Calculated properties

formula & space group & system & functional & substitutional energy [eV] \\
\hline
A15 Mo3Pt & Pm-3n & Zn substituting for Pt, 1 in 8 & HSE06 & 0.46 \\